Simulation summary

| compound | space group | theory | result | expt. |
|---|---|---|---|---|
| SnIn₄MnSe₈ | R3m | r2SCAN+rVV10 | DOS at E_F 0.078 per eV per atom | - |
| SrCu3O4 | Pm-3n | r²SCAN | G 77.9 GPa; Young's modulus of elasticity 200 GPa; ν 0.29; volumetric mass density 6.24 g cm⁻³; bulk modulus B 155 GPa; universal elastic anisotropy index 0.19 | - |
| TaCoSi | P21/m | r²SCAN | plasma frequency 1.63 eV; √⟨v_F²⟩ 2.05 ×10⁵ m/s; product of resistivity and mean free path 41.4 ×10⁻¹⁶ Ω m²; min. plasma freq. 1.09 eV; ħω_p (max) 2.30 eV; best-axis ρλ 22.7 ×10⁻¹⁶ Ω m² | - |
| cesium monoantimonide | P2₁2₁2₁ | HSE | computed VBM–CBM gap 1.12 eV | band gap 0.8 eV |